Computed values

the reaction CH3NH* → CH3N* + H* on Al/Ru-terminated RuAl(110) by r²SCAN+rVV10//rev-vdW-DF2 (remark: not checked against measurements; the slab's lower magnetic state isn't used) -> ΔE_rxn (species adsorbed separately) -0.89 eV
elementary step *Al(CH₃)₃ + *MoCl₅ → *Al(CH₃)₃Cl + *MoCl₄ on the Mo(111) surface by optB88-vdW//rev-vdW-DF2 (remark: this method puts whole depositions too far uphill) -> ΔE_rxn (species adsorbed separately) 0.72 eV